Crystal  Symmetry  Functional  Result
MgMn₃O(PO₄)₃  #11  r2SCAN+U  Bader volume averaged over Mg sites 5.1 Å3; Bader volume averaged over Mn sites 8.5 Å3; Bader volume averaged over P sites 2.7 Å3; Bader volume averaged over O sites 14.1 Å3
La₂Ni₉Al  #65  DFT (r2SCAN)  Bader volume averaged over La sites 19.4 Å3; Bader volume averaged over Ni sites 13.9 Å3; Bader volume averaged over Al sites 7.7 Å3
BaLaAgTe2Se  Cmcm  r2SCAN+rVV10  Bader volume averaged over Ag sites 22.4 Å3; Bader volume averaged over Ba sites 28.2 Å3; Bader volume averaged over La sites 22.4 Å3; Bader volume averaged over Te sites 43.0 Å3; Bader volume averaged over Se sites 32.2 Å3
FrTlS₄  #1  r2SCAN+rVV10  Bader volume averaged over Fr sites 40.9 Å3; Bader volume averaged over Tl sites 31.8 Å3; Bader volume averaged over S sites 27.8 Å3
Y₅Cu₂Ga  #140  DFT (r2SCAN)  Bader volume averaged over Y sites 19.7 Å3; Bader volume averaged over Cu sites 28.4 Å3; Bader volume averaged over Ga sites 38.7 Å3
Rb2Cu2GeCl6  C2/m  r2SCAN+rVV10  Bader volume averaged over Rb sites 28.8 Å3; Bader volume averaged over Cu sites 15.1 Å3; Bader volume averaged over Ge sites 16.3 Å3; Bader volume averaged over Cl sites 30.9 Å3
Pb₅Cu₂(CO₃)(SO₄)₃(OH)₆  #31  r2SCAN+U+rVV10  Bader volume averaged over Pb sites 22.3 Å3; Bader volume averaged over Cu sites 9.5 Å3; Bader volume averaged over H sites 1.8 Å3; Bader volume averaged over C sites 3.4 Å3; Bader volume averaged over S sites 3.6 Å3; Bader volume averaged over O sites 14.6 Å3
BaVP  #129  r2SCAN+rVV10  Bader volume averaged over Ba sites 40.3 Å3; Bader volume averaged over V sites 12.1 Å3; Bader volume averaged over P sites 27.7 Å3
MgIr₂Ge  #225  DFT (r2SCAN)  Bader volume averaged over Mg sites 4.5 Å3; Bader volume averaged over Ir sites 20.0 Å3; Bader volume averaged over Ge sites 11.9 Å3
MgAu₂Zn₂Ga₂  #12  DFT (r2SCAN)  Bader volume averaged over Mg sites 5.9 Å3; Bader volume averaged over Au sites 25.4 Å3; Bader volume averaged over Zn sites 14.8 Å3; Bader volume averaged over Ga sites 17.1 Å3
Zn3Al  Pmmm  DFT (r2SCAN)  Bader volume averaged over Zn sites 15.4 Å3; Bader volume averaged over Al sites 13.2 Å3
C₃H₈NNaO₆S  #14  r2SCAN+rVV10  Bader volume averaged over Na sites 8.3 Å3; Bader volume averaged over C sites 6.8 Å3; Bader volume averaged over O sites 17.5 Å3; Bader volume averaged over N sites 12.7 Å3; Bader volume averaged over H sites 3.5 Å3; Bader volume averaged over S sites 5.0 Å3
Gd₃SbO₃  #12  DFT (r2SCAN)  Bader volume averaged over Gd sites 16.5 Å3; Bader volume averaged over Sb sites 40.2 Å3; Bader volume averaged over O sites 15.2 Å3
SnPo  R3m  r2SCAN+rVV10  Bader volume averaged over Sn sites 28.5 Å3; Bader volume averaged over Po sites 40.1 Å3
BaIrGe2  Cmcm  DFT (r2SCAN)  Bader volume averaged over Ba sites 25.0 Å3; Bader volume averaged over Ir sites 24.4 Å3; Bader volume averaged over Ge sites 21.0 Å3
Na₂PdH₆  #225  DFT (r2SCAN)  Bader volume averaged over Na sites 9.3 Å3; Bader volume averaged over Pd sites 18.2 Å3; Bader volume averaged over H sites 9.8 Å3
TiFe₄Ga₃  #47  DFT (r2SCAN)  Bader volume averaged over Ti sites 10.1 Å3; Bader volume averaged over Fe sites 13.2 Å3; Bader volume averaged over Ga sites 14.6 Å3
SnIrTe₄  #12  r2SCAN+rVV10  Bader volume averaged over Sn sites 21.8 Å3; Bader volume averaged over Ir sites 20.6 Å3; Bader volume averaged over Te sites 31.1 Å3
Sr₂Pt₄AuGe₃  #115  DFT (r2SCAN)  Bader volume averaged over Sr sites 17.7 Å3; Bader volume averaged over Pt sites 24.0 Å3; Bader volume averaged over Au sites 21.4 Å3; Bader volume averaged over Ge sites 16.4 Å3
Y₃Sb  #86  r2SCAN+rVV10  Bader volume averaged over Y sites 25.5 Å3; Bader volume averaged over Sb sites 42.0 Å3
Pd₄GeSe₈  #166  DFT (r2SCAN)  Bader volume averaged over Pd sites 15.9 Å3; Bader volume averaged over Ge sites 15.5 Å3; Bader volume averaged over Se sites 26.2 Å3
Ti₂TaP₂  #127  DFT (r2SCAN)  Bader volume averaged over Ti sites 9.8 Å3; Bader volume averaged over Ta sites 17.3 Å3; Bader volume averaged over P sites 18.1 Å3
Ba₂MgAu₂  #72  DFT (r2SCAN)  Bader volume averaged over Ba sites 31.6 Å3; Bader volume averaged over Mg sites 10.2 Å3; Bader volume averaged over Au sites 47.0 Å3
Sc6InSn  P4/mmm  DFT (r2SCAN)  Bader volume averaged over Sc sites 17.2 Å3; Bader volume averaged over In sites 40.2 Å3; Bader volume averaged over Sn sites 41.0 Å3